DFT results

formula, space group, case, theory, substitution energy [eV]
SnGe3Si, Cm, "In substituting for Ge (site 1 of 6), 1 in 18", DFT (PBEsol), 0.54